DFT results

[DFT-r2SCAN] CsMnN2 in Fd-3m: density = 5.49 g/cm³, cohesive energy = 3.70 eV/atom, states at Fermi level = 0.45 per eV per atom
[r²SCAN+U+rVV10] Sr3Fe2O5Cl2 in #139: density = 4.75 g/cm³, energy above competing phases = -21 meV/atom
[DFT-r2SCAN] TlYO3 in #148: density = 7.83 g/cm³, energy above competing phases = 52 meV/atom, cohesive energy = 5.22 eV/atom
[r²SCAN+U] CsCoO2 in #19: density = 5.16 g/cm³, energy above competing phases = 21 meV/atom
[r²SCAN+rVV10] NbON in #129: density = 5.80 g/cm³, energy above competing phases = 235 meV/atom, cohesive energy = 6.62 eV/atom
[DFT-r2SCAN] Lu3HgN in #221: density = 12.31 g/cm³, cohesive energy = 4.75 eV/atom, states at Fermi level = 0.09 per eV per atom
[r²SCAN+rVV10] TlYSe2 in #166: density = 6.56 g/cm³, energy above competing phases = -57 meV/atom, cohesive energy = 4.63 eV/atom; vs lab value: TlYSe2 (monoclinic): density = 6.34 g/cm³ (X-ray)
[DFT-r2SCAN] La2Ni5C3 in #127, without spin polarization: density = 7.32 g/cm³, cohesive energy = 5.72 eV/atom, states at Fermi level = 0.23 per eV per atom
[r²SCAN+rVV10] Cs4KBr5 in P4/mmm: density = 4.35 g/cm³, energy above competing phases = 16 meV/atom, cohesive energy = 3.17 eV/atom
[r²SCAN+rVV10] NaH3F4 in #182: density = 1.97 g/cm³, energy above competing phases = 14 meV/atom, cohesive energy = 3.52 eV/atom
[DFT-r2SCAN] Ta5W2Re in #139, without spin polarization: density = 17.91 g/cm³, states at Fermi level = 0.859 per eV per atom
[r²SCAN+U+rVV10] KMoCl6 in #5: density = 2.58 g/cm³, energy above competing phases = 25 meV/atom